First-principles data

| Compound | System | Functional | Work function [eV] |
|---|---|---|---|
| diyttrium carbide | film, in (11-20) orientation,, about 7 Å thick, with La for the outermost Y | r²SCAN+SOC | 2.38 |